Calculated properties

HCl adsorbed on hydroxylated m-HfO2(001), 7.6 bridging OH nm⁻², 0.95 intact molecules per nm²; RPA+rSE@PBEsol//r²SCAN+rVV10 (remark: not checked against measurements; at best metastable, as a reacted form is lower in r2SCAN+rVV10); adsorption energy (negative if bound) -0.31 eV
HfCp2Me2 adsorbed on amorphous SiO2 with 4.1 F per nm², 0.69 intact molecules per nm²; HSE06-D3//r²SCAN+rVV10 (remark: not checked against measurements; one small patch, and a learned potential made the glass; the surface is metastable, as it has a lower form); adsorption energy (negative if bound) -0.83 eV
CH3Cl/Mo(321); RPBE//rev-vdW-DF2 (remark: the same calculation in rev-vdW-DF2 missed its lab check); adsorption energy (negative if bound) -0.26 eV; formation energy (against CH4(g), HCl(g) and H2(g)) 0.68 eV
HF adsorbed on a β-Si3N4(0001) surface terminated with 6.0 OH nm⁻² and 6.0 NH nm⁻², 0.67 intact molecules per nm²; ωB97M-V//r²SCAN+rVV10 (remark: not checked against measurements; the surface is metastable, as it has a lower form); adsorption energy (negative if bound) -0.50 eV
adsorption system of Ni(PF3)4 on hydroxylated Al2O3(0001) (α phase), 15.3 bridging OH nm^-2, 0.73 intact molecules per nm²; rev-vdW-DF2//r²SCAN+rVV10 (remark: not checked against measurements); adsorption energy (negative if bound) -0.58 eV
ethyl thiol on an unpassivated tungsten (110) surface, 0.88 intact molecules per nm²; rev-vdW-DF2 (remark: the same calculation in r2SCAN+rVV10 missed its lab check; at best metastable, as a reacted form is lower in r2SCAN+rVV10); adsorption energy (negative if bound) -1.76 eV
Pt(MeCp)Me3 adsorbed on bare NiSi(010), in the setting Pnma, whose b is the shortest axis, coverage 0.89 per nm², intact; r²SCAN+rVV10 (remark: not checked against measurements; partly dissociated, with a bond stretched by over 18%; the thin slab distorts; the surface is metastable, as it has a lower form; at best metastable, as a reacted form is lower in r2SCAN+rVV10); adsorption energy (negative if bound) -1.73 eV
Al(CH3CH(CH2)CH3)2(CH2CHCH2) adsorbed on Al/Rh-terminated RhAl(110); r²SCAN+rVV10//rev-vdW-DF2 (remark: the same calculation in rev-vdW-DF2 missed its lab check; a bond is so stretched that an adsorbate may be little more than its pieces); adsorption energy (negative if bound) -2.96 eV; formation energy (against Al(s), CH4(g) and H2(g)) 6.49 eV
CH3OH adsorbed on Si-terminated CoSi2(111); r²SCAN+rVV10//rev-vdW-DF2 (remark: the same calculation in rev-vdW-DF2 missed its lab check); adsorption energy (negative if bound) -0.70 eV; formation energy (against CH4(g), H2O(g) and H2(g)) 0.58 eV
clean NiAl(110) with adsorbed PH3, 1.08 intact molecules per nm²; vdW-DF2 (remark: the same calculation in r2SCAN+rVV10 missed its lab check); adsorption energy (negative if bound) -0.44 eV
SiH4 on the fully Si–H terminated Si(111) surface, 0.87 intact molecules per nm²; ωB97M-V//r²SCAN+rVV10 (remark: not checked against measurements); adsorption energy (negative if bound) -0.17 eV
SiF2 adsorbed on Si-terminated NiSi2(111); optB88-vdW//rev-vdW-DF2 (remark: the same calculation in rev-vdW-DF2 missed its lab check); adsorption energy (negative if bound) -1.45 eV; formation energy (against HF(g), SiH4(g) and H2(g)) -2.64 eV
N2O adsorbed on the Ru(0001) surface precovered with 7.9 × 10^14 CO/cm², cell cross-section 1.02 nm^2; rev-vdW-DF2 (remark: this method missed its lab check on clean surfaces); adsorption energy (negative if bound) -0.89 eV
atomic H adsorbed on AlN(0001), with three F for every four top Al atoms, coverage of 1.00 nm⁻²; HSE06-D3//r²SCAN+rVV10 (remark: not checked against measurements; the slab has an unscreened polarization field; a bond of the surface opens); adsorption energy (negative if bound) -0.68 eV; adsorption energy (against half a free H2 molecule) 1.58 eV
O2/Ir(211); rev-vdW-DF2 (remark: this method missed its lab check); adsorption energy (negative if bound) -2.56 eV; formation energy (against H2O(g) and H2(g)) 2.29 eV
AlCl/Co(0001); rev-vdW-DF2 (remark: this method missed its lab check); adsorption energy (negative if bound) -2.66 eV; formation energy (against Al(s), HCl(g) and H2(g)) -2.28 eV